{"formula": "InGaN2", "sg": "P4/mmm", "xc": "r2SCAN+rVV10", "remark": "doubtful", "density of states within about 0.2 eV of the Fermi level [states/eV per atom]": 0.060}
{"formula": "scandium lutetium aluminum oxide (ScLuAl2O6)", "sg": "P-3m1", "xc": "PBEsol", "electron effective mass [m_e]": 0.41}
{"formula": "intermetallic IrNi3Cu2Al4", "sg": "P3m1", "xc": "PET-OMat-S (machine-learned potential)", "formation energy [eV/atom]": -0.39}
{"formula": "lead hafnium tin oxide (Pb2HfSnO6)", "sg": "I4/m", "xc": "MACE-MPA-0 (machine-learned potential)", "remark": "without LO-TO splitting", "highest zone-center phonon [cm-1]": 722}
{"formula": "indium gallium aluminum antimonide (InGa4AlSb6)", "sg": "P3m1", "xc": "PBE", "formation energy [eV/atom]": -0.13}
{"formula": "Sc3InN4", "sg": "Pmmm", "xc": "PET-MAD-S 1.6 (machine-learned potential)", "volume [Å³/atom]": 11.6}
{"formula": "In2GaP3", "sg": "P3m1", "case": "+2% biaxial strain in the (0001) plane, other dimensions held", "xc": "GFN1-xTB (tight binding)", "energy relative to the unstrained cell [meV/atom]": 9.398, "mean in-plane stress, positive in tension [GPa]": 2.894}
{"formula": "Mo1 Re1 S3 Se1", "case": "atomically thin sheet", "xc": "r2SCAN", "density of states within about 0.2 eV of the Fermi level [states/eV per atom]": 0.448}